Relaxed structures from a DFT study of a P vacancy near the interface of Al2O3 on In-terminated InP(001)

They can include metastable forms and reference structures, such as a clean host or a free molecule. Learned potentials proposed many of the starting structures, and made any amorphous part.

A periodic cell (Al58H2In56O98P47, charge -2, net moment 1 μB), relaxed in r2SCAN:
261
Lattice="11.8136 0 0 0 11.8136 0 0.3338 0.4991 31.6408" pbc="T T T"
In 6.434 5.717 0
In 0.486 0.147 0.068
In 8.972 3.064 0.143
O 7.869 10.857 0.094
In 2.742 3.316 0.225
In 11.495 6.298 0.156
In 6.049 0.055 0.419
In 8.905 9.237 0.891
In 2.914 9.102 0.993
P 4.5 4.764 1.542
P 7.397 1.79 1.693
P 10.272 4.656 1.689
P 1.524 1.722 1.815
P 1.341 7.417 1.831
P 7.294 7.496 1.751
P 10.624 10.788 1.847
P 4.534 10.651 2.028
In 5.878 3.287 3.148
In 8.949 0.314 3.207
In 11.803 3.203 3.195
In 3.043 6.081 3.224
In 8.826 6.103 3.252
In 11.838 9.117 3.313
In 2.955 0.337 3.392
In 5.958 8.999 3.37
P 4.524 1.787 4.737
P 1.529 4.624 4.684
P 7.364 4.649 4.734
P 10.341 7.588 4.706
P 7.487 10.576 4.678
P 10.351 1.779 4.75
P 4.405 7.59 4.779
P 1.533 10.561 4.787
In 5.984 0.232 6.185
In 11.827 0.249 6.215
In 2.994 3.195 6.235
In 8.866 3.212 6.245
In 5.925 6.129 6.248
In 11.859 6.122 6.176
In 8.908 9.092 6.218
In 2.98 9.098 6.289
P 1.51 1.713 7.68
P 7.421 1.704 7.699
P 4.464 4.653 7.716
P 10.369 4.684 7.683
P 1.494 7.584 7.688
P 7.414 7.626 7.681
P 4.491 10.594 7.68
P 10.375 10.564 7.688
In 2.994 0.244 9.183
In 8.911 0.237 9.191
In 5.963 3.19 9.214
In 11.845 3.192 9.18
In 2.97 6.116 9.194
In 8.887 6.154 9.197
In 5.935 9.095 9.185
In 11.828 9.057 9.184
P 10.378 1.722 10.648
P 4.467 7.584 10.63
P 1.494 10.558 10.599
P 7.425 10.564 10.629
P 4.466 1.723 10.655
P 1.495 4.66 10.662
P 7.432 4.678 10.684
P 10.381 7.581 10.683
In 11.844 0.21 12.135
In 5.992 0.269 12.125
In 2.938 9.042 12.071
In 8.87 9.068 12.135
In 2.965 3.178 12.165
In 8.993 3.26 12.195
In 5.909 6.128 12.2
In 11.833 6.08 12.233
P 4.491 10.499 13.443
P 1.492 1.688 13.581
P 7.449 1.79 13.573
P 7.458 7.562 13.637
P 1.477 7.65 13.618
P 10.275 10.609 13.571
P 4.367 4.694 13.676
P 10.535 4.536 13.792
In 3.052 11.991 14.889
In 11.639 9.026 15.044
In 5.978 9.158 15.009
In 8.946 0.391 15.132
In 5.932 3.224 15.07
In 9.017 6.099 15.147
In 2.789 6.09 15.249
In 0.324 3.047 15.544
P 1.419 10.61 16.302
P 4.598 1.506 16.415
P 4.602 7.597 16.475
P 7.248 10.808 16.456
P 7.506 4.54 16.61
P 10.487 7.495 16.701
P 10.534 1.392 16.802
In 2.816 2.878 17.523
In 8.812 9.149 17.503
In 2.9 9.044 17.561
In 6.389 6.412 17.881
In 8.975 2.876 18.097
In 1.917 5.583 18.06
In 6.026 0.403 18.367
O 1.485 7.646 18.353
O 7.329 8.073 18.594
In 0.929 11.7 18.553
O 1.578 1.814 18.912
O 7.741 1.397 19.133
O 4.344 3.261 19.121
O 2.619 10.355 19.197
H 9.531 3.974 19.319
O 8.539 10.233 19.392
O 3.421 5.974 19.646
O 4.385 0.643 19.77
O 0.817 4.567 19.822
Al 0.803 8.232 19.814
O 5.526 10.093 19.829
Al 4.642 4.748 19.935
O 6.074 5.796 19.93
O 11.146 9.181 19.931
Al 7.073 9.26 19.882
Al 1.126 2.86 20.228
Al 10.014 10.651 20.319
Al 3.952 10.813 20.279
O 11.585 11.601 20.279
Al 4.335 2.201 20.702
Al 7.92 1.411 20.922
O 11.772 7.037 20.856
O 11.401 2.439 20.992
O 2.223 8.309 20.968
O 6.21 2.171 21.126
Al 3.093 6.813 21.131
O 9.501 0.478 21.316
O 2.577 2.889 21.262
Al 0.446 5.451 21.286
O 7.129 8.218 21.383
Al 6.184 6.691 21.488
O 4.733 4.027 21.559
Al 10.806 8.398 21.608
O 8.487 3.057 21.695
O 9.481 9.669 21.733
Al 11.343 0.766 21.804
O 3.134 10.635 21.954
Al 10.223 3.239 22.078
Al 6.667 3.665 22.101
O 2.112 5.627 22.074
O 4.53 6.92 22.117
O 7.264 11.945 22.124
O 4.23 1.152 22.341
O 10.884 4.89 22.295
O 6.895 5.436 22.534
Al 2.089 9.256 22.504
O 1.196 0.889 22.571
Al 3.048 4.06 22.562
O 0.273 9.13 22.65
O 9.731 7.407 22.657
Al 8.338 8.611 22.719
Al 5.909 1.072 22.775
Al 8.9 11.495 22.985
Al 2.815 12.111 22.992
O 10.78 11.521 23.286
O 10.929 2.345 23.445
O 6.436 2.688 23.563
Al 10.207 5.99 23.567
O 1.566 3.738 23.747
O 2.793 8.09 23.702
Al 0.99 2.053 23.941
O 4.101 4.749 23.852
Al 3.751 6.56 23.936
O 8.429 10.007 23.918
Al 11.745 10.274 23.989
O 8.751 1.123 24.132
O 7.507 7.716 24.059
Al 7.214 6.005 24.216
O 1.753 10.353 24.216
O 8.901 5.189 24.418
O 2.746 1.237 24.538
O 6.08 0.442 24.572
O 11.648 6.355 24.555
Al 7.257 1.747 24.778
Al 1.119 5.103 24.844
O 5.212 6.831 24.876
Al 10.231 1.629 25.052
Al 2.341 8.961 25.184
Al 8.094 8.963 25.324
O 12.018 1.442 25.403
Al 4.989 4.603 25.371
O 6.738 4.788 25.41
O 2.549 5.961 25.364
O 10.941 9.572 25.395
O 6.288 9.577 25.611
O 9.376 7.609 25.769
Al 11.295 7.767 25.842
Al 8.462 4.131 25.884
Al 3.651 1.416 26.044
O 10.143 3.315 25.971
Al 5.346 8.162 26.045
Al 6.026 11.263 26.04
O 4.562 2.994 26.115
O 7.748 2.508 26.235
O 1.187 8.313 26.334
O 3.664 8.757 26.317
O 0.987 4.289 26.435
O 9.68 0.471 26.471
O 4.52 11.834 26.741
O 8.537 9.738 26.916
Al 10.217 10.528 26.866
Al 0.716 0.981 26.98
O 4.452 5.342 27.007
Al 2.572 5.096 27.12
Al 11.363 3.588 27.222
O 11.051 6.54 27.177
Al 9.286 6.652 27.238
O 6.523 7.466 27.241
O 12.022 11.18 27.221
O 2.352 1.453 27.298
O 8.61 5.052 27.428
O 6.89 12.093 27.399
Al 8.379 1.296 27.568
Al 2.548 8.101 27.704
Al 4.772 3.655 27.872
O 11.504 1.997 28.035
O 1.887 6.439 28.086
Al 5.513 6.335 28.253
Al 7.625 8.866 28.265
O 3.029 3.806 28.356
O 10.779 9.429 28.407
Al 12.048 6.139 28.538
O 4.116 7.572 28.503
Al 5.348 12.18 28.52
O 4.848 2.086 28.61
O 6.125 4.632 28.623
O 8.536 2.683 28.745
O 8.808 7.476 28.667
O 6.067 9.694 28.65
O 11.637 4.435 28.803
O 1.966 9.535 28.827
Al 0.373 10.376 28.756
Al 3.03 1.934 28.929
Al 7.852 4.261 28.894
O 9.181 12.13 29.02
O 3.653 11.956 29.331
Al 10.627 1.231 29.405
Al 5.129 8.559 29.562
Al 9.99 8.407 29.673
O 11.443 7.112 29.794
O 8.457 9.551 29.769
O 6.062 7.087 29.923
O 11.765 11.719 29.884
Al 2.985 10.51 29.956
Al 8.009 11.22 29.98
O 6.415 12.05 30.005
O 1.71 2.164 30.134
Al 0.54 3.504 30.161
O 8.097 4.843 30.599
O 10.885 2.493 30.712
O 4.125 9.373 30.703
H 4.255 3.007 30.857
O 1.259 4.753 31.178
O 10.365 8.455 31.423
O 2.078 10.842 31.416

A periodic cell (Al58H2In56O98P47, charge -3), relaxed in r2SCAN:
261
Lattice="11.8136 0 0 0 11.8136 0 0.3338 0.4991 31.6408" pbc="T T T"
In 0.388 0.107 0.022
In 6.421 5.572 0.031
O 7.531 10.593 0.027
In 11.627 6.165 0.196
In 5.956 0.079 0.337
In 9.014 3.039 0.268
In 2.722 3.182 0.256
In 8.824 9.103 0.646
In 2.885 9.095 0.917
P 4.455 4.673 1.526
P 7.356 1.729 1.668
P 10.296 4.632 1.748
P 7.256 7.409 1.691
P 10.492 10.696 1.703
P 1.439 1.635 1.807
P 1.374 7.403 1.827
P 4.475 10.651 1.973
In 8.902 0.229 3.147
In 5.841 3.22 3.14
In 11.776 3.136 3.221
In 3.043 6.05 3.207
In 8.786 6.08 3.234
In 11.754 9.099 3.214
In 5.918 8.97 3.267
In 2.888 0.277 3.376
P 1.499 4.606 4.646
P 7.42 10.538 4.618
P 10.273 1.716 4.705
P 4.449 1.751 4.705
P 7.31 4.623 4.698
P 4.381 7.584 4.725
P 10.292 7.583 4.656
P 1.431 10.521 4.736
In 5.923 0.203 6.131
In 11.812 6.11 6.116
In 11.755 0.224 6.184
In 2.942 3.184 6.211
In 8.807 3.177 6.199
In 5.875 6.119 6.209
In 2.91 9.071 6.223
In 8.847 9.08 6.168
P 1.424 1.72 7.624
P 7.341 1.691 7.641
P 10.309 4.679 7.603
P 1.424 7.576 7.633
P 7.345 7.634 7.628
P 4.407 10.586 7.604
P 10.287 10.562 7.648
P 4.398 4.662 7.675
In 2.911 0.244 9.107
In 11.769 3.21 9.134
In 8.833 6.156 9.117
In 5.857 9.115 9.127
In 11.754 9.058 9.128
In 8.82 0.238 9.154
In 5.896 3.192 9.163
In 2.901 6.128 9.161
P 1.408 10.577 10.518
P 4.38 1.719 10.566
P 10.277 1.752 10.585
P 1.406 4.684 10.615
P 7.366 4.707 10.592
P 4.379 7.637 10.569
P 10.277 7.613 10.61
P 7.327 10.582 10.592
In 11.735 0.212 12.046
In 2.843 9.089 12.035
In 5.876 0.287 12.087
In 2.917 3.195 12.086
In 8.867 3.276 12.133
In 5.858 6.188 12.106
In 8.784 9.095 12.108
In 11.759 6.169 12.163
P 4.393 10.528 13.434
P 1.404 1.681 13.451
P 7.301 1.844 13.512
P 4.292 4.789 13.508
P 10.155 10.678 13.523
P 7.347 7.625 13.608
P 1.372 7.731 13.561
P 10.376 4.647 13.681
In 2.937 12.019 14.867
In 5.816 3.377 14.96
In 11.534 9.104 14.991
In 8.726 0.402 15.098
In 2.442 5.857 15.126
In 8.901 6.191 15.148
In 5.862 9.199 15.066
In 11.884 3.095 15.221
P 4.298 1.818 16.31
P 1.355 10.615 16.326
P 4.455 7.477 16.37
P 6.994 10.981 16.512
P 10.411 1.465 16.618
P 7.405 4.597 16.59
P 10.335 7.655 16.68
In 2.175 2.995 17.123
In 2.866 8.988 17.516
In 8.62 9.315 17.457
In 6.28 6.484 17.879
In 8.979 2.96 18.027
In 2.011 5.499 18.204
In 5.759 1.231 18.332
O 1.503 7.543 18.387
O 7.262 8.117 18.586
In 1.045 11.667 18.62
O 1.567 1.826 18.895
O 7.713 1.549 19.129
O 4.765 3.082 19.223
H 9.602 4.046 19.229
O 2.651 10.295 19.186
O 8.533 10.207 19.464
O 3.566 5.851 19.712
Al 0.816 8.153 19.837
O 4.399 0.578 19.85
O 0.867 4.547 19.942
Al 4.823 4.633 19.962
O 6.178 5.776 19.966
O 11.17 9.125 19.988
Al 7.052 9.227 19.953
O 5.431 9.797 20.101
Al 1.195 2.839 20.261
Al 10.037 10.602 20.343
Al 3.989 10.724 20.295
O 11.622 11.549 20.292
Al 4.384 2.125 20.814
Al 7.959 1.371 20.918
O 11.808 7.005 20.943
O 11.451 2.411 21.011
O 2.277 8.233 20.956
Al 3.22 6.774 21.146
O 6.259 2.078 21.238
O 9.541 0.456 21.308
O 2.676 2.889 21.278
Al 0.531 5.438 21.381
O 7.259 8.149 21.434
Al 6.274 6.66 21.522
O 4.833 3.999 21.636
O 8.535 3.029 21.713
Al 10.844 8.377 21.663
Al 11.381 0.74 21.793
O 9.533 9.674 21.822
O 3.108 10.617 21.943
Al 10.273 3.217 22.09
O 2.211 5.633 22.121
Al 6.731 3.612 22.16
O 4.627 6.939 22.182
O 7.332 11.879 22.156
O 10.949 4.86 22.341
O 4.273 1.081 22.429
Al 2.125 9.216 22.451
O 1.228 0.899 22.575
Al 3.152 4.078 22.602
O 6.989 5.395 22.572
O 9.79 7.394 22.745
O 0.328 9.117 22.68
Al 5.973 1.009 22.808
Al 8.385 8.584 22.797
Al 8.939 11.437 23.009
Al 2.814 12.053 23.044
O 10.814 11.524 23.302
O 10.974 2.349 23.474
O 6.501 2.655 23.63
Al 10.312 5.96 23.601
O 2.818 8.116 23.71
O 1.641 3.744 23.779
O 4.188 4.83 23.882
Al 1.033 2.057 23.951
Al 3.833 6.634 23.97
O 8.443 9.965 24.011
Al 11.789 10.286 23.989
O 7.526 7.668 24.131
O 8.801 1.085 24.17
Al 7.411 5.94 24.216
O 1.789 10.448 24.198
O 9.022 5.127 24.45
O 2.759 1.28 24.549
O 11.745 6.34 24.576
O 6.144 12.2 24.582
Al 7.31 1.701 24.823
Al 1.21 5.091 24.895
Al 10.291 1.602 25.057
O 5.139 6.873 25.122
Al 2.362 9.057 25.14
O 12.065 1.432 25.421
Al 5.048 4.792 25.428
O 2.635 5.94 25.446
Al 8.087 8.902 25.421
O 11.004 9.557 25.394
O 6.825 4.833 25.459
O 9.453 7.553 25.814
Al 11.369 7.759 25.845
O 6.305 9.54 25.811
Al 8.533 4.079 25.916
Al 3.646 1.533 26.042
O 10.198 3.275 25.984
Al 5.993 11.25 26.04
O 4.56 3.122 26.134
O 7.78 2.47 26.3
Al 5.286 8.182 26.35
O 1.252 8.32 26.286
O 3.651 9.008 26.273
O 9.729 0.421 26.493
O 1.043 4.314 26.5
O 4.525 11.941 26.73
Al 10.308 10.486 26.88
Al 0.73 1.012 27.022
O 8.657 9.666 26.996
O 4.571 5.404 27.149
Al 2.666 5.147 27.162
O 11.195 6.531 27.193
O 12.08 11.19 27.224
O 2.36 1.548 27.311
Al 11.399 3.6 27.253
Al 9.429 6.579 27.274
O 6.793 7.461 27.354
O 6.873 12.053 27.388
O 8.768 4.971 27.469
Al 8.409 1.168 27.567
Al 2.599 8.232 27.626
Al 4.836 3.712 27.889
O 11.506 2.013 28.072
O 2.069 6.539 28.124
O 4.434 7.847 28.169
Al 5.766 6.281 28.267
O 3.089 3.879 28.415
Al 7.925 8.724 28.37
O 10.929 9.354 28.4
Al 5.329 0.497 28.476
Al 0.406 6.149 28.542
O 4.857 2.167 28.627
O 6.322 4.55 28.588
O 8.827 2.574 28.76
O 11.696 4.467 28.829
O 9.04 7.343 28.771
O 2.018 9.59 28.778
Al 0.408 10.432 28.782
Al 3.037 2.012 28.939
Al 8.032 4.142 28.921
O 6.525 9.662 29.035
O 9.054 11.991 29.033
O 3.663 12.006 29.292
Al 10.409 1.312 29.372
Al 5.284 8.561 29.577
Al 10.254 8.309 29.737
O 11.715 7.132 29.825
O 11.661 11.776 29.846
O 8.792 9.451 29.906
Al 3.03 10.542 29.901
Al 7.791 10.973 29.881
O 6.359 12.133 29.932
O 5.948 6.954 29.968
O 1.726 2.187 30.146
Al 0.517 3.481 30.182
O 8.15 4.737 30.623
O 4.154 9.362 30.606
O 10.864 2.493 30.746
H 4.277 2.819 30.959
O 1.267 4.709 31.216
O 2.051 10.832 31.322
O 10.495 8.253 31.52

A periodic cell (Al58H2In56O98P47, charge -3), relaxed in r2SCAN:
261
Lattice="11.8136 0 0 0 11.8136 0 0.3338 0.4991 31.6408" pbc="T T T"
In 0.368 0.108 0.021
In 6.404 5.572 0.028
O 7.534 10.605 0.014
In 11.608 6.171 0.193
In 5.952 0.079 0.334
In 8.998 3.042 0.267
In 2.707 3.191 0.256
In 8.813 9.109 0.653
In 2.872 9.099 0.917
P 4.447 4.667 1.54
P 7.353 1.724 1.676
P 10.289 4.63 1.749
P 7.25 7.407 1.696
P 10.487 10.693 1.717
P 1.433 1.632 1.805
P 1.367 7.399 1.827
P 4.474 10.645 1.972
In 8.899 0.227 3.166
In 11.773 3.135 3.226
In 5.839 3.213 3.153
In 3.032 6.045 3.22
In 8.782 6.076 3.241
In 11.752 9.091 3.227
In 5.916 8.967 3.279
In 2.888 0.273 3.378
P 7.421 10.527 4.637
P 4.453 1.735 4.719
P 10.281 1.71 4.721
P 1.494 4.598 4.665
P 7.315 4.612 4.711
P 4.381 7.575 4.738
P 10.294 7.57 4.672
P 1.44 10.511 4.745
In 11.808 6.099 6.149
In 5.928 0.191 6.158
In 11.768 0.213 6.2
In 2.945 3.169 6.223
In 8.815 3.17 6.22
In 5.877 6.105 6.222
In 2.916 9.062 6.243
In 8.853 9.066 6.188
P 1.446 1.695 7.649
P 10.31 4.663 7.645
P 7.351 7.613 7.647
P 4.419 10.565 7.638
P 7.356 1.676 7.666
P 4.404 4.642 7.688
P 1.435 7.565 7.659
P 10.304 10.546 7.663
In 2.936 0.227 9.151
In 8.848 0.224 9.176
In 5.902 3.175 9.184
In 11.79 3.185 9.159
In 2.909 6.103 9.181
In 8.821 6.14 9.161
In 5.871 9.084 9.159
In 11.772 9.055 9.158
P 4.417 1.698 10.614
P 10.31 1.724 10.618
P 1.432 4.652 10.642
P 7.348 4.685 10.64
P 4.399 7.591 10.603
P 10.289 7.602 10.628
P 1.43 10.564 10.568
P 7.35 10.563 10.608
In 11.789 0.226 12.118
In 5.93 0.263 12.133
In 2.938 3.163 12.132
In 8.899 3.267 12.148
In 2.876 9.058 12.058
In 8.8 9.083 12.129
In 5.835 6.139 12.188
In 11.743 6.121 12.172
P 4.427 10.501 13.457
P 1.435 1.707 13.552
P 7.393 1.796 13.562
P 4.284 4.718 13.639
P 7.374 7.593 13.625
P 1.392 7.672 13.554
P 10.204 10.644 13.555
P 10.419 4.581 13.699
In 2.962 11.999 14.883
In 5.881 3.284 15.02
In 11.577 9.04 14.995
In 8.939 6.123 15.12
In 5.878 9.14 15.07
In 8.938 0.455 15.158
In 2.38 5.839 15.187
In 0.369 3.3 15.427
P 1.37 10.581 16.303
P 4.54 1.557 16.358
P 4.461 7.474 16.401
P 7.212 10.84 16.463
P 7.447 4.567 16.607
P 10.594 1.546 16.724
P 10.425 7.523 16.668
In 2.868 8.997 17.543
In 8.754 9.161 17.51
In 2.869 2.925 17.615
In 6.293 6.45 17.868
In 8.999 2.943 18.067
In 1.995 5.536 18.115
In 6.027 0.577 18.272
O 1.47 7.585 18.383
In 0.943 11.705 18.546
O 7.299 8.065 18.605
O 1.644 1.782 18.98
O 7.768 1.446 19.125
O 4.463 3.21 19.183
O 2.62 10.345 19.171
H 9.516 4.032 19.319
O 8.522 10.199 19.446
O 3.496 5.954 19.71
O 4.466 0.589 19.775
Al 0.785 8.188 19.831
O 0.851 4.549 19.887
Al 7.049 9.22 19.924
Al 4.712 4.719 19.977
O 6.123 5.789 19.961
O 11.119 9.135 19.973
O 5.453 9.894 19.969
Al 1.171 2.847 20.274
Al 10.009 10.621 20.342
Al 3.963 10.762 20.263
O 11.593 11.558 20.282
Al 4.378 2.151 20.726
Al 7.95 1.393 20.915
O 11.781 7.021 20.921
O 11.42 2.418 20.994
O 2.231 8.291 20.964
O 6.242 2.136 21.161
Al 3.156 6.827 21.165
O 9.519 0.462 21.319
O 2.637 2.903 21.304
Al 0.506 5.447 21.33
O 7.197 8.18 21.429
Al 6.229 6.677 21.515
O 4.804 4.027 21.615
Al 10.806 8.384 21.648
O 8.514 3.042 21.706
Al 11.355 0.748 21.786
O 9.494 9.686 21.817
O 3.109 10.641 21.932
Al 10.251 3.23 22.076
Al 6.699 3.644 22.121
O 2.167 5.646 22.11
O 7.296 11.913 22.132
O 4.587 6.964 22.179
O 4.258 1.112 22.349
O 10.932 4.871 22.31
Al 2.086 9.264 22.468
O 1.201 0.904 22.562
Al 3.12 4.092 22.598
O 6.965 5.417 22.552
O 9.748 7.397 22.721
O 0.281 9.132 22.666
Al 5.943 1.049 22.77
Al 8.347 8.599 22.788
Al 8.907 11.452 23.002
Al 2.811 12.104 22.992
O 10.782 11.54 23.311
O 10.953 2.358 23.457
O 6.47 2.672 23.586
Al 10.292 5.967 23.574
O 2.783 8.125 23.701
O 1.615 3.755 23.782
Al 1.01 2.068 23.938
O 4.162 4.848 23.871
Al 3.802 6.649 23.971
O 8.401 9.98 24.002
Al 11.749 10.289 23.986
O 7.496 7.678 24.121
O 8.767 1.103 24.152
Al 7.399 5.948 24.198
O 1.749 10.433 24.179
O 9.005 5.129 24.426
O 2.758 1.292 24.514
O 6.102 0.412 24.554
O 11.713 6.351 24.564
Al 7.274 1.724 24.796
Al 1.179 5.103 24.889
Al 10.268 1.599 25.036
O 5.108 6.886 25.121
Al 2.326 9.056 25.138
O 12.047 1.433 25.404
Al 5.026 4.809 25.417
O 6.805 4.843 25.437
O 2.605 5.951 25.439
Al 8.055 8.91 25.415
O 10.968 9.558 25.39
O 9.419 7.555 25.807
Al 11.335 7.762 25.841
O 6.273 9.552 25.799
Al 8.515 4.084 25.9
Al 3.629 1.541 26.023
O 10.176 3.275 25.969
Al 5.966 11.266 26.014
O 4.542 3.131 26.116
O 7.751 2.48 26.277
Al 5.256 8.194 26.348
O 1.218 8.323 26.285
O 3.617 9.013 26.269
O 9.704 0.423 26.469
O 1.014 4.325 26.492
O 4.501 11.948 26.713
Al 10.278 10.491 26.875
Al 0.706 1.014 27.007
O 8.628 9.671 26.989
O 4.547 5.41 27.141
Al 11.372 3.602 27.244
Al 2.64 5.152 27.153
O 11.165 6.532 27.186
O 12.052 11.194 27.216
O 2.338 1.552 27.288
Al 9.4 6.582 27.268
O 6.766 7.47 27.346
O 6.848 12.061 27.368
Al 8.386 1.172 27.545
O 8.744 4.971 27.455
Al 2.57 8.236 27.625
Al 4.814 3.715 27.875
O 11.48 2.012 28.056
O 2.042 6.542 28.119
O 4.409 7.852 28.165
Al 5.741 6.286 28.261
O 3.064 3.879 28.396
Al 7.899 8.727 28.364
O 10.904 9.354 28.392
Al 5.31 0.499 28.465
Al 0.378 6.147 28.534
O 4.833 2.169 28.61
O 6.299 4.553 28.576
O 8.803 2.574 28.74
O 11.672 4.465 28.822
O 9.012 7.343 28.765
O 1.991 9.594 28.777
Al 0.381 10.435 28.775
Al 3.013 2.013 28.922
Al 8.009 4.141 28.911
O 6.5 9.667 29.028
O 9.037 11.989 29.007
O 3.642 12.005 29.276
Al 10.388 1.313 29.362
Al 5.261 8.565 29.573
Al 10.229 8.311 29.731
O 11.684 7.126 29.819
O 11.637 11.777 29.843
O 8.768 9.451 29.896
Al 3.008 10.547 29.897
Al 7.776 10.976 29.87
O 6.343 12.137 29.924
O 5.925 6.956 29.964
O 1.702 2.184 30.13
Al 0.498 3.481 30.176
O 8.131 4.731 30.614
O 4.132 9.366 30.601
O 10.841 2.493 30.736
H 4.253 2.851 30.932
O 1.249 4.708 31.21
O 2.038 10.839 31.323
O 10.482 8.267 31.512
